{"compound": "MoLa2O6", "space_group": "P21/c", "system": "substitutional chromium impurity at the molybdenum site (Cr_Mo), 1 out of 4", "method": "PBEsol", "energy of substitution [eV]": 2.05}
{"compound": "Nb3Si2", "space_group": "P4/mbm", "system": "substitutional rhodium impurity at the silicon site (Rh_Si), 1 out of 12", "method": "PBEsol", "energy of substitution [eV]": 0.78}
{"compound": "famatinite Cu3SbS4", "space_group": "I-42m", "system": "Ru substituting for Sb, 1 in 4", "method": "LDA", "remark": "doubtful: it includes the strain energy of another functional's geometry", "energy of substitution [eV]": 0.11}
{"compound": "SnNi3", "space_group": "I4/mmm", "system": "substitutional bismuth impurity at the tin site (Bi_Sn), 1 out of 8", "method": "LDA", "remark": "doubtful: it includes the strain energy of another functional's geometry", "energy of substitution [eV]": 1.33}
{"compound": "Fe2Mn3Ge3", "space_group": "P63/mcm", "system": "substitutional osmium impurity at the iron site (Os_Fe), 1 out of 8", "method": "r²SCAN", "energy of substitution [eV]": 0.54}
{"compound": "Pd6LaSi4", "space_group": "P-6m2", "system": "substitutional germanium impurity at the silicon site (Ge_Si) (9-fold site), 1 out of 12", "method": "PET-OMat-S (machine-learned potential)", "energy of substitution [eV]": 0.49}
{"compound": "CdZn7S6Se2", "space_group": "P1", "system": "P substituting for Se (next to 4 Zn), 1 in 4", "method": "PBEsol", "energy of substitution [eV]": 1.89}
{"compound": "PdBi2", "space_group": "Fm-3m", "system": "substitutional magnesium impurity at the bismuth site (Mg_Bi), 1 out of 16", "method": "r²SCAN", "remark": "doubtful", "energy of substitution [eV]": -0.51}
{"compound": "Au3PdLa2Ge4", "space_group": "C222", "system": "substitutional cadmium impurity at the gold site (Cd_Au) (4-fold site), 1 out of 9", "method": "HSE06", "remark": "doubtful: it includes the strain energy of another functional's geometry", "energy of substitution [eV]": 0.49}
{"compound": "L12 Ir3Ta", "system": "substitutional palladium impurity at the iridium site (Pd_Ir), 1 out of 24", "method": "r²SCAN", "energy of substitution [eV]": 0.67}
{"compound": "Cu2GeTe3", "space_group": "Cm", "system": "substitutional niobium impurity at the germanium site (Nb_Ge), 1 out of 5", "method": "SOGGA", "remark": "doubtful: it includes the strain energy of another functional's geometry", "energy of substitution [eV]": 0.64}
{"compound": "Ca6S5", "space_group": "C2/m", "system": "Cl substituting for S (site 3 of 3), 1 in 15", "method": "MACE-MPA-0 (machine-learned potential)", "energy of substitution [eV]": 0.86}
{"compound": "Ca2Zn2In", "space_group": "P4/mbm", "system": "Al substituting for In, 1 in 6", "method": "r²SCAN", "energy of substitution [eV]": 0.71}
{"compound": "In4HfMg3", "space_group": "C2/m", "system": "substitutional zinc impurity at the indium site (Zn_In), 1 out of 16", "method": "SevenNet-0 (machine-learned potential)", "energy of substitution [eV]": 0.05}
{"compound": "Al2GaP3", "space_group": "Pm", "system": "substitutional sulfur impurity at the phosphorus site (S_P) (site 4 of 6), 1 out of 12", "method": "PBEsol", "energy of substitution [eV]": 0.29}
{"compound": "ordered HfS0.8Se0.8Te0.4", "space_group": "Cm", "system": "substitutional bismuth impurity at the selenium site (Bi_Se) (site 3 of 4), 1 out of 8", "method": "mBEEF", "remark": "doubtful: it includes the strain energy of another functional's geometry", "energy of substitution [eV]": 2.92}
{"compound": "Ru9Zn7Sb8", "space_group": "Fm-3m", "system": "As substituting for Sb (4-fold site), 1 in 8", "method": "PET-MAD-S 1.6 (machine-learned potential)", "energy of substitution [eV]": -0.03}
{"compound": "ordered In0.5Ga1.5NAs", "space_group": "Cmm2", "system": "substitutional carbon impurity at the nitrogen site (C_N), 1 out of 8", "method": "MS1", "remark": "doubtful: it includes the strain energy of another functional's geometry", "energy of substitution [eV]": 1.31}
{"compound": "wurtzite CdS", "system": "substitutional germanium impurity at the cadmium site (Ge_Cd), 1 out of 18", "method": "MACE-MPA-0 (machine-learned potential)", "energy of substitution [eV]": 1.54}
{"compound": "MoNb3", "space_group": "Fm-3m", "system": "substitutional manganese impurity at the molybdenum site (Mn_Mo), 1 out of 8", "method": "HSE06", "energy of substitution [eV]": 1.99}
{"compound": "MgPb4S2Se3", "space_group": "Cm", "system": "In substituting for Pb (site 4 of 4), 1 in 12", "method": "PET-OMAD-S (machine-learned potential)", "energy of substitution [eV]": 0.27}
{"compound": "NiTa", "space_group": "P4/nmm", "system": "substitutional molybdenum impurity at the tantalum site (Mo_Ta), 1 out of 16", "method": "r²SCAN", "energy of substitution [eV]": 0.76}
{"compound": "Li2MgCoF6", "space_group": "R3", "system": "Zn substituting for Li (6-fold site), 1 in 8", "method": "r²SCAN+rVV10", "energy of substitution [eV]": 3.79}
{"compound": "MnInCu2Se4", "space_group": "I-42m", "system": "substitutional zinc impurity at the indium site (Zn_In), 1 out of 4", "method": "MACE-MPA-0 (machine-learned potential)", "energy of substitution [eV]": 0.23}